1H-CaAlSi (P-6m2, no. 187), (0001)-plane biaxial strain: +0.5% by PBE (remark: without LO-TO splitting) → highest Γ-point phonon frequency 436 cm⁻¹
LuYSc2O6 (P4/mmm), on the lattice of LuYAl2O6 by PBE → CBM effective mass 0.45 mₑ